Simulation summary

Crystal; Space group; Case; Functional; Remark; Mean electron mass [electron masses]
m-HfO₂; -; applied [010]–[001] shear of +3%; rSCAN; -; 1.48
CaBi₂S₄; R3̄m; -; r²SCAN+D3(BJ); -; 0.31
MgAg₂MoSe₄; I4̄; -; hybrid DFT (HSE06); "not the ground state; doubtful"; 0.63
phenanthrene (C₁₄H₁₀); -; at 3 GPa; r²SCAN+rVV10; doubtful; 2.17
Ag₃AsS₄; Pmn2₁; applied [100]–[010] shear of +2.25%; hybrid DFT (HSE06); -; 0.21
Ag₂ReCl₆; Fm3̄m; -; MVS; doubtful; 1.15
Na₂AlGaSSe₃; P1; in the unit cell of Cu₂AlGaSSe₃; hybrid DFT (HSE06); -; 0.27
dry ice (CO₂); -; at 4 GPa; HLE17; doubtful; 5.90